Simulation summary

Within r2SCAN meta-GGA, LaGa(PO4)2 in No. 147 is found to have a r²SCAN energy gap without spin-orbit interaction of 4.91 eV.

Ho7Au2Te2 in No. 12 was studied in r2SCAN meta-GGA, where its reflectance (λ = 450 nm) equals 35 %, its reflectance (λ = 550 nm) equals 44 %, its reflectance (λ = 633 nm) equals 50 % and its reflectance (λ = 650 nm) equals 50 %.

Sc2Al3Ge in No. 166 was studied in r2SCAN meta-GGA, where its formation energy equals -0.5 eV per atom.

LaPdZn4 in No. 51 was studied in r2SCAN meta-GGA, where its energy width ΔE of the hyperbolic window equals 0.00 eV and its mean ε2 over 800–2500 nm (interband only, no Drude term) equals 40.

Cs3PbCd2F9 in No. 164 was studied in r2SCAN meta-GGA, where its m_h (∥ ab) equals 1.2 m_e and its c-axis hole mass m_h,c equals 1.4 m_e.

Within r2SCAN meta-GGA, Ti8CoAu3 in No. 123 is found to have a D(E_F) of 0.47 per eV per atom.

YTiTaO6 in P-31c was studied in r2SCAN + spin-orbit coupling, where its SOC-induced valence-band spin splitting equals 0.00 meV, its linear-in-k valence-band spin-splitting parameter equals 0.00 eV Å, its CB spin splitting equals 0.00 meV and its spin-splitting strength α in the conduction band equals 0.00 eV Å.

Within r2SCAN meta-GGA, Sr3AgAl3 in No. 12 is found to have a formation energy of -0.2 eV per atom.

Within r2SCAN+rVV10, anti-Th3P4-type Y4Sb3 is found to have a Fermi-level DOS projected onto Y 4d orbitals (per eV per Y atom) of 0.93, a Fermi-level DOS projected onto Sb 5s orbitals (per eV per Sb atom) of 0.007 and a Fermi-level DOS projected onto Sb 5p orbitals (per eV per Sb atom) of 0.073.

Li4VBr6F in No. 8 was studied in r2SCAN+U+rVV10, where its mean net atomic charge of Li from Bader analysis equals 0.91 e, its mean net atomic charge of V from Bader analysis equals 1.65 e, its mean net atomic charge of Br from Bader analysis equals -0.72 e and its mean net atomic charge of F from Bader analysis equals -0.94 e.

C32H26Mn2N4O10 in No. 2 was studied in r2SCAN+rVV10, where its C45 equals -3.1 GPa, its C46 equals -6.1 GPa and its C56 equals 4.5 GPa.

Within r2SCAN+U, CrTiIrO6 in No. 102 is found to have a Cr 3d orbital occupancy per atom of 4.0, a centroid of the occupied Cr 3d PDOS (E_VBM = 0) of -2.67 eV, a Ti 3d orbital occupancy per atom of 1.8, a centroid of the occupied Ti 3d PDOS (E_VBM = 0) of -4.35 eV, an Ir 5d orbital occupancy per atom of 6.4 and a centroid of the occupied Ir 5d PDOS (E_VBM = 0) of -3.96 eV.